Crystal	Symmetry	Theory	C66 [GPa]
post-perovskite CaPtO3	-	DFT (r2SCAN)	92.8
Nb2SnC MAX phase	P6_3/mmc	DFT (r2SCAN)	78.6
BiCuOSe	P4/nmm	DFT (r2SCAN)	43.7
ThMn12-type TiBe12	-	DFT (r2SCAN)	122
CaGeO3 perovskite	Pnma	DFT (r2SCAN)	146
zinc-blende InAs	F-43m	DFT (r2SCAN)	38.2
alpha-CsPbCl3	-	DFT (r2SCAN)	5.4
MnP-type CoP	-	DFT (r2SCAN)	122
PdH	Fm-3m	DFT (r2SCAN)	63.3
CsCl-type YMg	-	DFT (r2SCAN)	45.5
Re2P	Pnma	DFT (r2SCAN)	190
NbN	Fm-3m	DFT (r2SCAN)	75.0
Ni3Sn4	C2/m	DFT (r2SCAN)	50.2